Simulation summary

compound	case	method	remark	isotropic ⁶⁹Ga hyperfine interaction A_iso [MHz]	principal value of A(⁶⁹Ga) with the smallest magnitude [MHz]	intermediate-magnitude ⁶⁹Ga A-tensor principal component [MHz]	gallium-69 principal hyperfine parameter A of largest magnitude [MHz]
a-Ga2O3	Ga atom (neighbours O at 1.93, 1.94, 1.95 and 2.09 Å; nearest metal Ga at 2.97 Å; 1.82 Å from the defect) with the most spin in its sphere at an O vacancy holding one H (charge 0; as H on metal; the missing O was bonded to 3 Ga; nearest metals Ga at 1.6 Å, Ga at 1.8 Å, Ga at 2.3 Å, Ga at 3.3 Å and Ga at 3.7 Å)	r2SCAN meta-GGA	not checked against measurements; a learned potential made the glass; this method's Ga and In couplings were 30 to 70% too small in two measured radicals; the isotropic part lacks core polarization; this form is never the stable one in HSE06	2925	2865	2867	3044